At the PBE0 level, a complex of a Hf atom occupying an Al lattice site and a N atom occupying an O lattice site (HfAl–NO) in rhombohedral lanthanum aluminum oxide shows a metastable transition level above valence band (+2/+1) of 1.81 eV and a metastable transition level above valence band (+1/0) of 1.75 eV.